First-principles data

When K2GeSeTe in P21/m is calculated with HISS, the electron effective mass is 0.32 m0.
We ran r2SCAN+D4 on AgAuZnCl4 in I-4 and found that its electron effective mass is 0.36 m0.
When LiAg4Cl5 in I4/m is calculated with PBEsol, the electron effective mass is 0.29 m0.
When SnGeSSe3 in Pm is calculated with r2SCAN+D3(BJ) (remark: doubtful: the gap is so narrow that the bands may be inverted), the electron effective mass is 0.32 m0.